{"compound": "Ag2 Ba4 N1", "space_group": "#139", "method": "r2SCAN meta-GGA", "Fermi-level DOS projected onto Ba 5d orbitals (per eV per Ba atom)": 0.56, "Fermi-level DOS projected onto Ag 4d orbitals (per eV per Ag atom)": 0.016, "Fermi-level DOS projected onto N 2p orbitals (per eV per N atom)": 0.074}
{"compound": "Th5Pb3", "space_group": "P63/mcm", "method": "r2SCAN meta-GGA", "Fermi-level DOS projected onto Th 6d orbitals (per eV per Th atom)": 0.69, "Fermi-level DOS projected onto Th 5f orbitals (per eV per Th atom)": 0.20, "Fermi-level DOS projected onto Pb 6s orbitals (per eV per Pb atom)": 0.005, "Fermi-level DOS projected onto Pb 6p orbitals (per eV per Pb atom)": 0.11}